Calculated properties

Formula  Symmetry  Case  Theory  Remark  Result
B3N2Sb  No. 12  -  DFT (LDA)  -  density of states within about 0.4 eV of the Fermi level 0.107 states/eV per atom
Cr2MoO9  No. 65  -  DFT-PBEsol  doubtful  density of states within about 0.4 eV of the Fermi level 0.339 states/eV per atom
KCo2Mg9  No. 191  -  optB88-vdW  -  density of states within about 0.4 eV of the Fermi level 0.704 states/eV per atom; largest spin moment on one atom 0.000 μB
ordered IrNiGe0.75Si1.25  No. 6  under +5.4% shear between [100] and [001]  DFT-PBE  -  density of states within about 0.4 eV of the Fermi level 0.343 states/eV per atom
TiNbTa2Si8  No. 21  under biaxial strain of -1.2% in the (010) plane  DFT-r2SCAN  -  density of states within about 0.4 eV of the Fermi level 0.283 states/eV per atom
HfSn3Se8  Pm-3m  at 2 GPa  rSCAN  -  density of states within about 0.4 eV of the Fermi level 0.685 states/eV per atom
L10 MnGa  P4/mmm  spins ferromagnetic  DFT-PBE  -  density of states within about 0.4 eV of the Fermi level 0.504 states/eV per atom; spin polarisation near the Fermi level -30.46 %; largest spin moment on one atom 2.429 μB
HfTi2VO8  No. 3  under uniaxial strain of +2% in the [010] direction, other dimensions fixed  DFT-PBE  doubtful  density of states within about 0.4 eV of the Fermi level 0.263 states/eV per atom; spin polarisation near the Fermi level 93.66 %
L10 CoPt  No. 123  non-spin-polarized  rSCAN  -  density of states within about 0.4 eV of the Fermi level 2.114 states/eV per atom
TaRuN2  No. 174  under 1.5 GPa  DFT (LDA)  -  density of states within about 0.4 eV of the Fermi level 0.658 states/eV per atom
Cr6C5  C2/m  -  DFT-r2SCAN  -  density of states within about 0.4 eV of the Fermi level 0.983 states/eV per atom
AuCdSn2  No. 187  50% unlike-species pairs, P-6m2 ordering  DFT-PBE  -  density of states within about 0.4 eV of the Fermi level 0.450 states/eV per atom
TaNb2N3  No. 12  under 5 GPa  DFT-PBEsol  -  density of states within about 0.4 eV of the Fermi level 0.405 states/eV per atom
filled skutterudite LaRu4P12  -  (001) plane strained biaxially by -1.5%, remaining dimensions unchanged  DFT-r2SCAN  -  density of states within about 0.4 eV of the Fermi level 0.152 states/eV per atom
IrRu7Ge2Si6  No. 6  -  DFT-PBE  -  density of states within about 0.4 eV of the Fermi level 0.586 states/eV per atom
InCuO  No. 15  under 8 GPa  PBE+D3(BJ)  doubtful: it relaxed to a cell whose proportions differ from the given one's by over 8%  density of states within about 0.4 eV of the Fermi level 0.180 states/eV per atom